Calculated properties

According to r2SCAN, Ti2TaVN2 in P4mm (remark: doubtful: the cell and its end members may not have kept one structure) has a ΔE_mix vs. P4/nmm TiVN and P4/nmm TiTaN of 34.31 meV/atom.